1. TiNbAu (P4/nmm), 16 GPa: DFT (LDA) density of states within about 0.2 eV of the Fermi energy 0.840 states/eV per atom